Calculated properties

At the r²SCAN+rVV10 level, SiF4 (I-43m) shows a Si 3p orbital occupancy per atom of 0.7, a Si 3p-band center vs. VBM (occupied states) of -2.90 eV, a F 2p orbital occupancy per atom of 5.6 and a F 2p-band center vs. VBM (occupied states) of -1.63 eV.
According to r²SCAN+rVV10, Tl3Bi2InSe6 (C2/m) has a principal component of the electric field gradient at the bismuth site of 1.10 ×10²¹ V/m², an electric field gradient asymmetry η at the bismuth nucleus of 0.51, an abs(C_Q) for Bi of 11.2 MHz, a highest-frequency Bi NQR line of 1.83 MHz, a principal component of the electric field gradient at the indium site of 1.82 ×10²¹ V/m² and an electric field gradient asymmetry η at the indium nucleus of 0.35.
At the r²SCAN+U level, EuVSi2O7 (C2) shows an atomic volume of 12 Å3/atom.
According to r²SCAN, ordered Pd7Ga0.5Al0.5 (P4/mmm) has an average partial charge on palladium by Bader partitioning of -0.18 e, an average partial charge on gallium by Bader partitioning of 0.73 e and an average partial charge on aluminum by Bader partitioning of 1.84 e.
At the r²SCAN level, WFe4Al (F-43m) shows a reflectance at a wavelength of 450 nm of 61 %, a reflectance at a wavelength of 550 nm of 58 %, a reflectance at a wavelength of 633 nm of 58 % and a reflectance at a wavelength of 650 nm of 59 %.
According to r²SCAN, La2OSeCl2 (Pmc21) has a d_NN(La–O) of 2.27 Å, a d_NN(La–Cl) of 2.94 Å and a d_NN(La–Se) of 3.09 Å.
According to HSE06, LaAcCuO4 (I4mm) has a calculated direct gap E_g^dir of 3.36 eV and a calculated band-gap energy (incl. SOC) of 2.98 eV.
At the HSE06 level, C18H8B2N4S4 (P-1) shows a calculated direct gap E_g^dir of 1.75 eV and a calculated band-gap energy (incl. SOC) of 1.60 eV.
According to r²SCAN, NbRhAl2 (P4/mmm) has an E_f of -0.8 eV atom⁻¹.
At the HSE06 level, Cs3LiCr2Cl9 (C2/m) shows a max. abs. magnetic moment per Cr atom (within atomic spheres) of 3.15 μ_B.
At the r²SCAN level, Ca6AuIn5 (Cmmm) shows an Im ε_inter at ħω = 0.5 eV of 57, an Im ε_inter at ħω = 0.75 eV of 22, an Im ε_inter at ħω = 1 eV of 15, an Im ε_inter at ħω = 1.25 eV of 14, an Im ε_inter at ħω = 1.5 eV of 15 and an Im ε_inter at ħω = 2 eV of 11.
According to r²SCAN+U+rVV10 shifted to the HSE06 gap, CrTa2F12 (P-1) has a direct optical absorption onset E_onset at 1 μm⁻¹ of 3.62 eV, a calculated optical absorption onset relative to E_g of 0.07 eV, a direct optical absorption onset E_onset at 10 μm⁻¹ of 8.86 eV, an α_direct at λ = 589 nm of 0.00 per μm and an ideal solar conversion efficiency of a 0.5 micron thick PV cell without phonon-assisted absorption of 0.4 %.